DFT results

PET-OMat-S (machine-learned potential) gives YNiGe2 (R-3m) a B<sub>0</sub> of 98 GPa.
PBEsol gives Al4 As3 Ga1 P2 (Imm2, orthorhombic) a B<sub>0</sub> of 77 GPa.
PET-OMat-S (machine-learned potential) gives Ag1 Pt3 Sb4 Yb4 (P-43m, cubic) a B<sub>0</sub> of 91 GPa.
PBEsol gives Au2 Ni3 Y1 (P6/mmm, hexagonal) a B<sub>0</sub> of 159 GPa.
MACE-MPA-0 (machine-learned potential) predicts that Ag1 Ni1 Sr1 Zn1 (R3m, rhombohedral) has a B<sub>0</sub> of 45 GPa.
PET-OMAD-S (machine-learned potential) gives AlB2N2P (I-4m2) a B<sub>0</sub> of 205 GPa.
PET-OMat-S (machine-learned potential) predicts that Mg1 Ni2 Si2 Y1 (P-3m1, trigonal) has a B<sub>0</sub> of 110 GPa.
PBEsol predicts that Bi1 Se3 Sr1 (C2/m, monoclinic) has a B<sub>0</sub> of 31 GPa.
PBEsol gives In1 Lu1 Pd4 (F-43m, cubic) a B<sub>0</sub> of 149 GPa.
PBEsol gives Al2 Au1 Ga1 La1 (Imm2, orthorhombic) a B<sub>0</sub> of 92 GPa.
SevenNet-l3i5 (machine-learned potential) predicts that Ba2 Hf1 P4 Rh2 Ti1 (C222, orthorhombic) has a B<sub>0</sub> of 76 GPa.
PBEsol gives Ru5 W1 (P-62m, hexagonal) a B<sub>0</sub> of 343 GPa.